Computed values

CeLaRu$_{4}$ [F-43m, cubic], 16 GPa | PBEsol | volume per atom: 16.4 Å³ per atom
ordered ZnTe$_{0.25}$Se$_{0.75}$ [P-43m, cubic], 2 GPa | PBE | volume per atom: 24.2 Å³ per atom